Computed values

crystal & symmetry & method & formation energy [eV/atom] \\
\hline
Mg2ZnIn & Pmmm & r2SCAN & -0.07 \\
CuHg2AlS4 & I-4 & r2SCAN & -0.59 \\
CeNiP2 & I-4m2 & r2SCAN & -1.17 \\
Gd4NiO4Se4 & C2/m & r2SCAN & -2.54 \\
Ni4GeSb & Cmcm & r2SCAN & -0.16 \\
HfMnNiAl5 & I4mm & r2SCAN & -0.43 \\
Nb3Cr8Al & R3m & r2SCAN & 0.11 \\
Fe6OF11 & P1 & r²SCAN+U & -2.44 \\
HgCoPu2O8 & Cmmm & r²SCAN+U & -1.98 \\
RbLaCdCl6 & P-31c & r²SCAN+rVV10 & -2.21 \\
BaBi & C2/m & r²SCAN+rVV10 & -1.05 \\
SrHg2Sn2 & C2/m & r2SCAN & -0.40 \\
AgMnCl3 & R-3 & r²SCAN+U & -1.23 \\
BaTi2As2 & I4/mmm & r2SCAN & -1.08 \\
La2Cu3ZnGe4 & P-4m2 & r2SCAN & -0.58 \\
MnOF2 & P21/c & r²SCAN+U & -2.18 \\
VMoSe2S2 & P-6m2 & r²SCAN+rVV10 & -0.89 \\
MnSbTe & P21/c & r²SCAN+rVV10 & -0.26 \\
Mg2HfNi9 & R-3m & r2SCAN & -0.22 \\
AlSnAsO6 & P-31c & r2SCAN & -2.06 \\
FeNb4Se8 & P63/mmc & r2SCAN & -0.96 \\
Ba4PdSBr2 & P2/m & r²SCAN+rVV10 & -1.69 \\
TlNiRu2O8 & C2/m & r²SCAN+U & -0.98 \\
Y2Co5Ge4 & Fmmm & r2SCAN & -0.37 \\